Calculated properties

Q: What does r²SCAN+rVV10 with HSE06 band edges give for the orthorhombic YAlO3 (001)/trigonal SiO2 (10-10) heterojunction?
A: The valence band offset (YAlO3 relative to SiO2) is 1.54 eV and the conduction band offset (YAlO3 relative to SiO2) is 1.03 eV.

Task: estimate the r²SCAN+rVV10 with HSE06 band edges result for the hexagonal BaAgSb (0001)/rhombohedral InSe (0001) heterojunction.
Answer: valence band offset (BaAgSb relative to InSe) 1.17 eV and conduction band offset (BaAgSb relative to InSe) 0.400 eV

Task: estimate the r²SCAN+rVV10 with HSE06 band edges result for Pm-3m CsCl(110) on Fddd Ag2SeO4(011).
Answer: valence band offset (CsCl relative to Ag2SeO4) -0.825 eV and conduction band offset (CsCl relative to Ag2SeO4) 3.73 eV

Q: What does r²SCAN+rVV10 with HSE06 band edges give for Pnma NaMgF3(010) on I4/mmm BaO2(001)?
A: The valence band offset (NaMgF3 relative to BaO2) is -3.66 eV and the conduction band offset (NaMgF3 relative to BaO2) is 2.09 eV.

Task: estimate the r²SCAN+rVV10 with HSE06 band edges result for the cubic NaBr (100)/cubic InP (100) heterojunction.
Answer: valence band offset (NaBr relative to InP) -2.77 eV and conduction band offset (NaBr relative to InP) 1.18 eV

Q: What does r²SCAN+rVV10 with HSE06 band edges give for the tetragonal BaO2 (001)/tetragonal SrO2 (001) heterojunction?
A: The valence band offset (BaO2 relative to SrO2) is 0.289 eV and the conduction band offset (BaO2 relative to SrO2) is -0.559 eV.

Task: estimate the r²SCAN+rVV10 with HSE06 band edges result for P-3m1 MgCl2(0001) on F-43m GaAs(110).
Answer: valence band offset (MgCl2 relative to GaAs) -3.83 eV and conduction band offset (MgCl2 relative to GaAs) 1.87 eV

Q: What does r²SCAN+rVV10 with HSE06 band edges give for the tetragonal MgF2 (110)/tetragonal Bi2O2Se (101) heterojunction?
A: The valence band offset (MgF2 relative to Bi2O2Se) is -5.77 eV and the conduction band offset (MgF2 relative to Bi2O2Se) is 2.91 eV.